Q: What does PBEsol give for Co substituting for Ni in hexagonal Ni<sub>2</sub>Si<sub>3</sub> in P6<sub>3</sub>/mmc (1 in 12)?
A: The near-Fermi-level density of states (DOS, window half-width ≈ 0.4 eV) is 0.292 states/eV per atom.

Q: What does LDA give for Fe4RhPt in F-43m?
A: The near-Fermi-level density of states (DOS, window half-width ≈ 0.4 eV) is 1.139 states/eV per atom, the spin polarization P close to the Fermi level is 20.80 % and the largest atomic spin magnetic moment is 2.311 μ_B.

Task: estimate the optPBE-vdW result for a neutral Nb-on-Hf antisite defect in orthorhombic Hf<sub>2</sub>TiNbSi<sub>8</sub> in C222 (36-atom cell).
Answer: near-Fermi-level density of states (DOS, window half-width ≈ 0.4 eV) 0.267 states/eV per atom

Task: estimate the PBEsol result for monoclinic LiRuO<sub>3</sub> in C2/m.
Answer: near-Fermi-level density of states (DOS, window half-width ≈ 0.4 eV) 0.461 states/eV per atom

Q: What does PBEsol give for a neutral Cu-on-In antisite defect in tetragonal Pd<sub>9</sub>CuIn<sub>2</sub> in P4/mmm (24-atom cell)?
A: The near-Fermi-level density of states (DOS, window half-width ≈ 0.4 eV) is 0.901 states/eV per atom.

Task: estimate the rev-vdW-DF2 result for monoclinic Ti<sub>5</sub>Pt in P2/m.
Answer: near-Fermi-level density of states (DOS, window half-width ≈ 0.4 eV) 1.331 states/eV per atom

Task: estimate the r2SCAN result for Nb substituting for W (site 1 of 2) in hexagonal ordered W<sub>0.8</sub>Mo<sub>0.2</sub>C in P-6m2 (1 in 16).
Answer: near-Fermi-level density of states (DOS, window half-width ≈ 0.4 eV) 0.193 states/eV per atom

Q: What does LDA give for Mg substituting for Sn in hexagonal Mn<sub>3</sub>GeSn<sub>2</sub> in P6/mmm (1 in 12)?
A: The near-Fermi-level density of states (DOS, window half-width ≈ 0.4 eV) is 0.953 states/eV per atom, the spin polarization P close to the Fermi level is 5.36 % and the largest atomic spin magnetic moment is 2.294 μ_B.

Q: What does LDA give for tetragonal ordered Ir<sub>2</sub>Mg<sub>0.5</sub>Zn<sub>0.5</sub>Al in I4/mmm?
A: The near-Fermi-level density of states (DOS, window half-width ≈ 0.4 eV) is 0.366 states/eV per atom and the energy relative to the composition-weighted average of Ir<sub>2</sub>ZnAl and Ir<sub>2</sub>MgAl in their P4/mmm forms is -5.524 meV atom⁻¹.

Q: What does vdW-DF-cx give for neutral interstitial Sn in monoclinic Sn<sub>3</sub>Si<sub>4</sub> in C2/m (42-atom cell) (remark: doubtful: the cell, or its vacuum, may be too small for this result)?
A: The near-Fermi-level density of states (DOS, window half-width ≈ 0.4 eV) is 0.152 states/eV per atom.

Task: estimate the HSE12s result for PdAu3In2 in C2/m.
Answer: near-Fermi-level density of states (DOS, window half-width ≈ 0.4 eV) 0.246 states/eV per atom

Task: estimate the HSE06 result for a substitutional Ta dopant in W (1 in 32).
Answer: near-Fermi-level density of states (DOS, window half-width ≈ 0.4 eV) 0.303 states/eV per atom